Simulation summary

We ran r²SCAN on Mg-doped, O-deficient tetragonal HfO2 (P42/nmc) with Mg on 3.12% of cation sites and compensating vacancies on 1.56% of O sites (in-plane lattice fixed to the polar phase's (111) plane at -1% biaxial strain, most stable orientation of this phase, one Hf31MgO63 special quasirandom structure) (remark: not checked against measurements; the tetragonal cell is distorted, and is tetragonal only on average) and found that its shortest pseudocubic lattice parameter is 5.079 angstrom, its bpc (apc ≤ bpc ≤ cpc) is 5.079 angstrom and its largest pseudocubic lattice parameter is 5.148 angstrom. We ran r²SCAN on a metal with a share of the trapped electrons at an O vacancy (charge 0) in amorphous form of InGaZnO4 (remark: such values missed their lab check; a learned potential made the glass; some sites may ionize in a larger cell; some sites include a lasting rearrangement of the glass) and found that its magnitude of the ⁶⁷Zn quadrupole coupling constant C_Q, averaged over 23 sites where the metal is Zn is 21.4 MHz, its lower end of the range of ⁶⁷Zn C_Q magnitudes across 23 sites occupied by zinc is 8.9 MHz, its maximum absolute nuclear quadrupole coupling constant C_Q of zinc-67 among 23 sites where that atom is zinc is 50.2 MHz, its 1σ width of the distribution of zinc-67 quadrupolar coupling (C_Q) magnitudes over 23 Zn sites is 10.6 MHz, its size of the quadrupole coupling C_Q of ⁶⁷Zn (mean over the 3 sites where it's bonded to 2 O) is 38.1 MHz and its size of the quadrupole coupling C_Q of ⁶⁷Zn (mean over the 17 sites where it's bonded to 3 O) is 20.1 MHz. When [Cd(H2O2)(OH)2(H2O)2] dissolved in water (distorted square pyramidal, singlet, ligand bound by 1 OH, protonated at O and coordinated O; ligand, in any protonation state: peroxide) is calculated with B3LYP-D4/C-PCM with no outer waters, the internuclear distance between the most positively charged H and the O bonded to it is 0.971 angstrom, the ZPE correction is 260.2 kJ/mol and the number of atoms coordinated to Cd is 5. We ran PBE0-D3(BJ)//ωB97X-D3(BJ) on the electron-induced loss of a singly charged fluorine cation from gas-phase ZrFCl2 leaving neutral ZrCl2 and 2 free electrons (remark: not checked against measurements) and found that its Eth (thermochemical, 0 K) is 24.11 eV. When H2 adsorbed on the bare (111) facet of Rh (coverage 1.01 per nm², reacted: split into 2 × H (on Rh), 1 H-H bond opened) is calculated with vdW-DF2 (remark: the same calculation in r2SCAN+rVV10 missed its lab check; other products may be lower), the adsorption energy with surface reaction, referenced to the gas-phase molecule (exothermic negative) is -0.42 eV. We ran a collision-limit estimate on ωB97M(2)//PBE0-D3(BJ) with Lindemann falloff on the gas-phase reaction CH3N(CH3)CHCH2 → CH3NCHCH2 + CH3 (remark: not checked against measurements) and found that its upper bound on the rate constant as log10(k/s⁻¹), 300 °C, 100 Pa N2 is -8.2. We ran r2SCAN ΔSCF on r2SCAN+rVV10 geometries on a Si atom (in C4H13N2Si; bonded to H and 2 N, and to O of the surface) of reacted SiH(NMe2)3 (split into C4H13N2Si (on O) and C2H6N (on Si)) on amorphous SiO2 after drying, with 1.4 free OH/nm² and exposed, strained Si centers (at a coverage of 0.69/nm²) (remark: not checked against measurements; one small patch, and a learned potential made the glass; the surface is metastable, as it has a lower form; other products may be lower) and found that its core-level Si 2p3/2 binding-energy shift (relative to Si bonded to H and 3 N in gaseous SiH(NMe2)3) is 0.97 eV, its initial-state part of the Si 2p3/2 shift (relative to Si bonded to H and 3 N in gaseous SiH(NMe2)3) is 1.47 eV and its final-state (screening) part of the Si 2p3/2 shift (relative to Si bonded to H and 3 N in gaseous SiH(NMe2)3) is -0.50 eV. When a surface Al atom (bonded to 6 Al, and to Mo of the adsorbate; 0.4 Å above the adsorbate-free surface's top heavy atom) beside reacted MoO2Cl2 (split into ClMo (on Al), 2 × O (on Al) and Cl (on Al)) on bare Al(111) (coverage 0.91 per nm²) is calculated with RPBE ΔSCF on r2SCAN+rVV10 geometries (remark: its lab check passed, but had no case like this; other products may be lower), the Fermi-referenced Al 2p3/2 XPS binding energy calibrated to a single measured peak is 72.73 eV and the Al 2p3/2 binding energy shift relative to the substrate peak is 0.09 eV. When a Cl atom (bonded to Si, and to Ru of the surface) of intact adsorbed SiCl2 on clean (0001) surface of ruthenium (at a coverage of 0.99/nm²) is calculated with PBEsol ΔSCF on r2SCAN+rVV10 geometries (remark: not checked against measurements; at best metastable, as a reacted form is lower), the ΔBE(Cl 2p3/2) vs. Cl bonded to Si in SiCl2(g) (adsorbate-free surface work function Φ added) is -2.22 eV. We ran HSE on the adsorbed Ti atom on suspended single-layer penta-PdSe2 (remark: not checked against measurements) and found that its binding energy of the free neutral atom to the sheet (positive if bound) is 4.34 eV. When a nearest-neighbor O_C–V_C pair in cubic diamond (C) (charge -1, spin 3/2, about Cs symmetry, nucleus: C with 4 C at 1.53 to 1.55 Å, 2.35 Å from the atom with the most spin) is calculated with HSE (remark: the ground state is unsure), the ¹³C hyperfine A-tensor eigenvalue closest to zero is 11.0 MHz, the ¹³C hyperfine principal value A2 (intermediate in magnitude) is 11.2 MHz, the ¹³C hyperfine tensor eigenvalue with the largest absolute value is 14.8 MHz and the part of the ¹³C hyperfine constant a_iso due to core-electron spin polarization is -0.97 MHz. When the reaction CH3CH2CH2* → CH3CHCH2* + H* on Si-terminated C49-TiSi2(021) (axes a < c < b) is calculated with harmonic transition-state theory on rev-vdW-DF2 (remark: this method missed its lab check on barriers), the 200 °C forward rate constant, log10(k/s⁻¹) is -1.6, the 300 °C forward rate constant, log10(k/s⁻¹) is 0.9, the 400 °C forward rate constant, log10(k/s⁻¹) is 2.6 and the base-10 logarithm of the per-site reverse rate constant in s⁻¹ at 300 °C and unit coverages is 3.5. When the reaction B-N + NH3 → B-NH2 + H-N of one molecule with one B-N bond in threefold-coordinated (sp²) amorphous BN (at the TS geometry, for one 1.46 Å bond chosen as representative, with 3 N around the B under attack and 3 B around the leaving N, at 106° and 128° to the bond) is calculated with r2SCAN+rVV10 (remark: the glass is a bond-switching model; other bonds change too; the highest of 2 saddles), the atoms-in-molecules (AIM) charge on the B undergoing attack is 2.27 e, the net Bader charge on the departing N is -2.09 e, the Bader charge of the nitrogen from the molecule is -1.52 e and the Bader charge of the transferred hydrogen is 0.48 e. When the reaction Hf(NH2)Cl2* → Hf(NH2)Cl* + Cl* on Hf/N-terminated HfN(100) is calculated with harmonic transition-state theory on rev-vdW-DF2 (remark: this method missed its lab check on barriers; the program warned about an electronic state), the base-10 logarithm of the per-site reverse rate constant in s⁻¹ at 300 °C and unit coverages is 8.9. We ran optB88-vdW//rev-vdW-DF2 on CCHCHCHC adspecies on the Al termination of Al3Ta(110) (remark: the same calculation in rev-vdW-DF2 missed its lab check) and found that its energy of formation from CH4(g) and H2(g) is 6.40 eV. When a nearest-neighbor Sn_Hf–V_O pair in monoclinic HfO2 (on O bonded to 3 Hf at 2.08 Å on average, magnetization 0 μB per cell at charge 0 and 1 μB per cell at charge -1) is calculated with HISS + one-dimensional multiphonon theory with HSE06 coupling (remark: near or past the s-wave limit, so it only shows fast capture; such values missed their lab check badly, and real capture can be far faster), the electron capture cross-section σn at room temperature via direct multiphonon emission, defect charge q = 0 before capture is 4.7e-14 cm². When a nearest-neighbor C_i–H_i pair in 4H-SiC (space group P63mc) (4H polytype, charge 0, spin 1/2, about Cs symmetry, nucleus: Si with 4 C at 1.81 to 1.89 Å, 2.59 Å from the atom with the most spin, mean of 2 alike) is calculated with HSE, the integrated spin magnetization in the atom's Voronoi volume is 0.032 electrons, the atomic s spin population ρs (PAW sphere) is 0.009 electrons, the site-projected net spin of p character (PAW sphere) is 0.018 electrons and the d-projected spin magnetization within the atom's PAW sphere is 0.005 electrons. We ran PBEsol on rescaled r2SCAN geometries (VASP) on Te_Ge at the ISF on the (111) plane in cubic Ge (space group Fd-3m) (charge state 0) (remark: not checked against measurements; the reference site may not be converged; the charge may not stay on the guest; a lower structure may be missing) and found that its segregation energy at the site closest to the fault plane (negative = bound) is -0.314 eV. We ran RPBE//rev-vdW-DF2 on the reaction IrCl(CO)3(g) + 3/2 SiH2Cl2(g) → IrSi(s) + 1/2 SiCl2(g) + 3 CO(g) + 3 HCl(g) (remark: this method missed its lab check, putting depositions too far uphill) and found that its ZPE-uncorrected reaction energy (electronic energies only) is 2.80 eV, its Gibbs reaction energy at 200 °C, all gases at 1 bar each is 0.06 eV, its Gibbs reaction energy at 300 °C, all gases at 1 bar each is -0.47 eV and its Gibbs reaction energy at 400 °C, all gases at 1 bar each is -0.99 eV. When the gas-phase ion-pair formation e⁻ + Hf(NHMe)(OMe)3 → Hf(OMe)3⁺ + NHMe⁻ + e⁻ is calculated with ωB97M-V//ωB97X-D3(BJ) (remark: not checked against measurements), the Eth (thermochemical, 0 K) is 9.73 eV. When the reaction Ga(CH3)3(g) → Ga(CH3)2* + CH3* (dissociative adsorption; Ga(CH3)2 goes to the N rest atom and CH3 to the Al adatom) at an adatom and the nearest rest atom (bare Al and bare N) on clean Al-adatom AlN(000-1)-(2×2) surface (1.00 nm² supercell) is calculated with rev-vdW-DF2//r2SCAN+rVV10 (remark: not checked against measurements), the adsorption energy prior to reaction, negative for binding is -2.49 eV and the E_rxn (product vs. separated reactants) is -3.18 eV. When Si on N's site next to a vacancy of N in β-Si3N4 (space group P63/m) (charge +1, spin 1/2, on the N site with 3 Si at a mean 1.73 Å and the N site with 3 Si at a mean 1.74 Å, about C1 symmetry, nucleus: Si with 4 N at 1.72 to 1.73 Å, 2.9 Å from the atom with the most spin) is calculated with r2SCAN on HSE06 geometries, the integrated spin magnetization in the atom's Voronoi volume is 0.011 electrons. When aniline adsorbed on Si0.5Ge0.5(100), with OH on each dimer's Si and H on its Ge, on alternate sides of the row (surface cell area 1.22 nm²) is calculated with r2SCAN+rVV10 (remark: not checked against measurements; one random arrangement of the alloy), the adsorption energy for molecular (undissociated) adsorption, negative if favorable is -0.76 eV. We ran B3LYP-D4/C-PCM on the third transition state in the aqueous cleavage of the Si-N bond of Si(OH)3-NHSiH3 (a cluster model of silicon nitride) by HF2⁻ with NH4⁺ (3 further explicit waters, etchant at 1 mol/L, its parts already together, associative path; at this point: Si-N breaks) and found that its length of the Si–N bond to the leaving group is 2.942 angstrom and its unsigned wavenumber of the imaginary mode is 97 cm⁻¹.